DFT results

- InGaZnO₄ (amorphous), O atom (bonded to 2 In and 1 Ga; 3.35 Å from the defect) at an O vacancy (charge 0; the missing O was bonded to 3 In and 1 Ga; nearest metals In at 1.9 Å, In at 2.0 Å, In at 2.5 Å, Ga at 2.5 Å and Ga at 2.9 Å): r2SCAN meta-GGA (remark: not checked against measurements; a learned potential made the glass; with the core hole its sign may differ) O 1s BE shift (initial state only) vs. mean O BE of the defect-free film -0.26 eV, initial-state O 1s core-level binding energy shift relative to the same atom in the defect-free structure -0.14 eV